DFT results

Compound & Symmetry & System & Functional & Remark & Result \\
\hline
reaction Ni(Me-amd)* + H* → Ni* + HMe-amd* on Si-terminated NiSi2(111) & - & HMe-amd: N,N'-dimethylacetamidine, Me-amd: N,N'-dimethylacetamidinate & r2SCAN+rVV10//rev-vdW-DF2 & the same calculation in rev-vdW-DF2 missed its lab check & activation barrier from the separately adsorbed reactants 1.79 eV \\
hexagonal lanthanum oxide & P-3m1, trigonal & H–H defect pair (H_i–H_i), ground-state configuration in each charge state & DD-r2SCAN & the pair may not be bound; not checked against measurements & relaxation volume (charge -2, Fermi level at the valence band top) 6.8 Å³; relaxation volume (charge -2, Fermi level at the conduction band bottom) 5.8 Å³; slope of the formation energy with tensile biaxial strain in the (001) plane (charge -2, Fermi level at the valence band top) -200 meV/%; slope of the formation energy with tensile strain under uniaxial stress along [100] (charge -2, Fermi level at the valence band top, minimum over orientations) -43 meV/%; slope of the formation energy with tensile strain under uniaxial stress along [100] (charge -2, Fermi level at the valence band top, maximum over orientations) -29 meV/% \\
tetragonal tungsten monoboride & - & - & r2SCAN+rVV10//rev-vdW-DF2 & not checked against measurements & harmonic enthalpy of formation at 298 K -0.401 eV/atom \\
bare Ag(111) & - & ordered monolayer of the thiol C6H5F9S (R-SH → RS* + ½ H2, R = 1H,1H,2H,2H-perfluorohexyl), 3.47 molecules per nm², 1 per cell & BEEF-vdW on rev-vdW-DF2 geometries & not checked against measurements; without the metal adatoms that real thiolates bind & reaction energy per molecule (from the uncoated surface and the gas, negative if favourable) -0.88 eV \\
conversion of adsorbed CH2C(C)CH2 and adsorbed oxygen into adsorbed CH2C(C)CH and adsorbed OH on Mo(111) & - & - & RPBE//rev-vdW-DF2 & - & activation barrier from the separately adsorbed reactants 0.80 eV \\
monoclinic ZrO2, space group P21/c, doped with magnesium (3.12% of cation sites) and containing 1.56% compensating oxygen vacancies & - & epitaxial constraint: polar phase (001), biaxial strain +2%, orientation of lowest energy for this phase, 1 SQS, Zr31MgO63 & HSE06 on r2SCAN+rVV10 geometries & not checked against measurements & calculated band gap (counting any defect levels) 5.10 eV \\
perovskite SrTiO3 with 1 Mg for Ti and 2 La for Sr in 4 formula units & - & lowest arrangement found, stress-free, space group P1, pseudocubic axes a ≤ b ≤ c & PBEsol & not checked against measurements; the cell is polar, so this may be a frozen ferroelectric's response; omits the quantum motion that keeps real SrTiO3 non-polar; includes local shifts around the defects & ionic polarization from formal charges 11.5 μC/cm² \\
slab model of the monoclinic Hf0.5Zr0.5O2 (111) surface (P21/c, free-standing, 5 cation layers) & - & Hf/Zr alternating plane by plane, after adsorption of 3 HCl per side per 49 Å² cell & r2SCAN+rVV10 & not checked against measurements; sensitive to the arrangement of H & mean bond length of OH bound to 2 cations (at the face with the higher vacuum level) 2.11 Å; mean Bader charge of OH bound to 2 cations (at the face with the higher vacuum level) -0.67 e; mean bond length of OH bound to 3 cations (at the face with the higher vacuum level) 2.20 Å; mean Bader charge of OH bound to 3 cations (at the face with the higher vacuum level) -0.67 e \\